With DFT (r2SCAN), we obtain for Sr2Zn3Ga5 intermetallic [No. 115] a shortest Zn–Ga distance of 2.53 Å, a nearest-neighbour spacing d(Zn–Zn) of 2.58 Å, a nearest-neighbour spacing d(Ga–Ga) of 2.64 Å and a shortest Sr–Ga distance of 3.30 Å.
With r2SCAN+rVV10, we obtain for Ac4Si2Cl3 [P-3m1] a shortest Ac–Cl distance of 3.07 Å and a shortest Ac–Si distance of 3.11 Å.
Calculations on the thorium plutonium iodide ThPu2I6 [No. 160] with r2SCAN+rVV10 yield a shortest Pu–I distance of 3.17 Å and a shortest Th–I distance of 3.22 Å.
Calculations on SrCa2CdF8 [Pmmm] with DFT (r2SCAN) yield a shortest Cd–F distance of 2.33 Å, a shortest Ca–F distance of 2.35 Å and a shortest Sr–F distance of 2.44 Å.
With DFT (r2SCAN), we obtain for SrRh4Zn8 intermetallic [No. 139] a shortest Rh–Zn distance of 2.56 Å and a shortest Sr–Zn distance of 2.89 Å.
Calculations on the iron boride Fe3B2 [No. 127] with DFT (r2SCAN) yield a nearest-neighbour spacing d(B–B) of 1.80 Å and a shortest Fe–B distance of 2.18 Å.
With DFT (r2SCAN), we obtain for La2MgZn4Al3 intermetallic [No. 115] a shortest Zn–Al distance of 2.50 Å, a shortest Mg–Zn distance of 2.66 Å and a shortest La–Al distance of 3.31 Å.
Calculations on Nb2VAu intermetallic [No. 123] with DFT (r2SCAN) yield a shortest Nb–V distance of 2.70 Å and a shortest Nb–Au distance of 2.88 Å.
Calculations on Li4SnOsO6 [C2] with DFT (r2SCAN) yield a shortest Os–O distance of 2.00 Å, a shortest Li–O distance of 2.06 Å and a shortest Sn–O distance of 2.07 Å.
Calculations on the iron tantalum selenide Fe3Ta2Se8 [No. 55] with DFT (r2SCAN) yield a shortest Fe–Se distance of 2.38 Å and a shortest Ta–Se distance of 2.55 Å.
With DFT (r2SCAN), we obtain for RaZr(AsO4)2 [C2/m] a shortest As–O distance of 1.66 Å, a shortest Zr–O distance of 2.04 Å and a shortest Ra–O distance of 2.88 Å.
Calculations on Y2GaSi2 [P4/mbm] with DFT (r2SCAN) yield a nearest-neighbour spacing d(Si–Si) of 2.35 Å, a shortest Ga–Si distance of 2.78 Å and a shortest Y–Si distance of 2.90 Å.
Calculations on the lanthanum gold gallium germanide La2Au4GaGe3 [No. 115] with DFT (r2SCAN) yield a shortest Au–Ge distance of 2.51 Å, a shortest Au–Ga distance of 2.61 Å and a shortest La–Ge distance of 3.36 Å.
With DFT (r2SCAN), we obtain for the calcium lanthanum sulfide Ca2LaS3 [No. 164] a shortest Ca–S distance of 2.85 Å and a shortest La–S distance of 2.94 Å.
With DFT (r2SCAN), we obtain for Y6CSe5 [No. 12] a shortest Y–C distance of 2.53 Å and a shortest Y–Se distance of 2.86 Å.
Calculations on PdCuSn2 intermetallic [No. 11] with DFT (r2SCAN) yield a shortest Pd–Cu distance of 2.64 Å, a shortest Cu–Sn distance of 2.66 Å and a shortest Pd–Sn distance of 2.77 Å.